When Tl3Sr2USe6 [C2/m] is calculated with r²SCAN+rVV10, the largest spin moment within a sphere is 1.38 μB. We ran hybrid DFT (HSE06) on Li2ZrSn3S6 [C2/m] and found that its theoretical band gap is 1.3 eV.